Compound  Method  Theoretical HOMO-LUMO gap [eV]  Largest local spin magnetic moment μ_spin [μ_B]
hedenbergite (CaFeSi2O6)  HSEsol  3.281  3.687